DFT results

* amorphous SiO2 with 4.1 OH per nm², (cyclopentadienyl)tris(dimethylamido)hafnium adsorbed on a full inhibitor layer of bis(dimethylamino)dimethylsilane (bound by SiMe2(NMe2)2 + H* → SiC4H12N* + C2H7N; 2.1 per nm²), less one molecule per cell,, 1.45 nm² cell, gas at 10 Pa: transition-state theory on HSE06-D3(BJ)//r²SCAN+rVV10 (remark: not checked against measurements; one patch of a glass that a learned potential made; the reference layer relaxed to a lower form; the slab has a lower form; with estimated vibrations) log10 θeq of the intact molecule at 250 °C, neglecting reactions -6.9